Simulation summary

## SrYScTe4 [P2/m], +0.8% biaxial strain in the (001) plane
QSGW results
calculated band gap: 1.68 eV

## orthorhombic Y2HfO5 [#63], at the lattice parameters of La2HfO5
HSEsol+SOC results
calculated band gap: 5.19 eV

## triclinic BeCdZn4S2TeSe3 [#1]
HSE06 hybrid DFT results
calculated band gap: 2.41 eV

## tetrarooseveltite (BiAsO4), ε_biax = -1% in the (110) plane
HSE06 hybrid DFT results
calculated band gap: 4.35 eV

## tetragonal Ba2SbZnN [#123]
r2SCAN meta-GGA results
calculated band gap: 0.00 eV

## tetragonal B2PAs [#115], P = 16 GPa
DFT (PBEsol) results
calculated band gap: 0.81 eV

## orthorhombic Sc2Se2Te [#71]
r2SCAN meta-GGA results
calculated band gap: 1.02 eV

## K2MgCdSb2 [P-4m2]
rMGGAC results
calculated band gap: 1.32 eV

## Lu2AlGaW2O12 [P-3]
HSE06 hybrid DFT results
calculated band gap: 4.99 eV

## rhombohedral In7P2As3Sb2 [#160], -2.25% strain along the [1-100] axis, no transverse cell relaxation
DFT-LDA results
calculated band gap: 0.00 eV

## orthorhombic La2ZnIn [#25]
r2SCAN+rVV10 results
calculated band gap: 0.00 eV

## orthorhombic MgHgTe2 [#31], P = 1 GPa
HISS results
calculated band gap: 1.74 eV

## trigonal In2GaPBi2 [#156]
DFT-LDA results
calculated band gap: 0.00 eV

## monoclinic Cs2AcLaTeS3 [#6]
r2SCAN meta-GGA results
calculated band gap: 2.30 eV

## rhombohedral MgSn3S2Se2 [#160]
r2SCAN+SOC results
calculated band gap: 0.00 eV

## orthorhombic Ba3BrCl5 [#38]
HSE06 hybrid DFT results
calculated band gap: 5.60 eV

## TiMoIr3Co3 [P-4m2]
DFT-LDA results
calculated band gap: 0.00 eV

## monoclinic Sn2SSe3 [#6]
HSE06+D3(BJ) results
calculated band gap: 1.40 eV

## tetragonal TiSiO4 [#88], at the lattice parameters of ZrSiO4
HSE06 hybrid DFT results
calculated band gap: 3.82 eV

## trigonal InGa2N2As [#156], P = 15 GPa
HSE06 hybrid DFT results
calculated band gap: 0.00 eV

## h-BN [#194]
evGW@r2SCAN results
calculated band gap: 6.71 eV
lab value: band gap 6.4 eV (hexagonal, approximate)

## SrBa3S4 [R-3m], on the lattice of SrPb3S4
HSE06 hybrid DFT results
calculated band gap: 2.80 eV

## rhombohedral NaRhSe2 [#166]
HSE06 hybrid DFT results
calculated band gap: 1.64 eV

## GaAl2As3 [Cmc21]
B3LYP results
calculated band gap: 2.45 eV

## tetragonal Sc2AlN3 [#139], +2% biaxial strain parallel to (001), zero out-of-plane strain
PBE0 results
calculated band gap: 2.09 eV

## monoclinic Sc3H2FBr3I3 [#8]
B3LYP results
calculated band gap: 3.57 eV

## rhombohedral Ga4AlP2Bi3 [#160]
HSE06 hybrid DFT results
calculated band gap: 0.00 eV

## rhombohedral Zr3TiTe8 [#166]
HSE06+D3(BJ) results
calculated band gap: 0.00 eV

## monoclinic InGa [#11]
HSE06 hybrid DFT results
calculated band gap: 0.00 eV

## tetragonal Hf4IrAu [#123], +2% [001] uniaxial strain
HSE06 hybrid DFT results
calculated band gap: 0.00 eV

## monoclinic P4S5 [#4]
HSE06+D3(BJ) results
calculated band gap: 3.24 eV

## BiAlPAs [R3m]
HSE06 hybrid DFT results
calculated band gap: 0.00 eV